Task: estimate the r2SCAN shifted to the HSE06 gap result for NpPuO5 (C2/c, monoclinic).
Answer: calculated onset above band gap 0.11 eV, onset of direct absorption at 10 per μm 2.73 eV, direct absorption at 589 nm 0.00 per μm and efficiency of an ideal solar cell 0.5 μm thick by direct absorption 12.8 %

Task: estimate the r2SCAN+rVV10 shifted to the HSE06 gap result for Tl5PuSe4 (C2/m, monoclinic).
Answer: calculated onset above band gap 0.36 eV, onset of direct absorption at 10 per μm 2.25 eV, direct absorption at 589 nm 4.7 per μm and efficiency of an ideal solar cell 0.5 μm thick by direct absorption 17.1 %

Task: estimate the r2SCAN shifted to the HSE06 gap result for PuVO5 (C2/c, monoclinic).
Answer: calculated onset above band gap 0.18 eV, onset of direct absorption at 10 per μm 2.91 eV, direct absorption at 589 nm 0.00 per μm and efficiency of an ideal solar cell 0.5 μm thick by direct absorption 10.6 %

Task: estimate the r2SCAN shifted to the HSE06 gap+SOC result for Ba2PoI2 (P-3m1, trigonal).
Answer: calculated onset above band gap 0.40 eV, onset of direct absorption at 10 per μm 3.22 eV, direct absorption at 589 nm 0.00 per μm and efficiency of an ideal solar cell 0.5 μm thick by direct absorption 4.5 %